Computed values

TaTiGe2Si2 [C2/m] by SOGGA => volume 14.9 Å³ per atom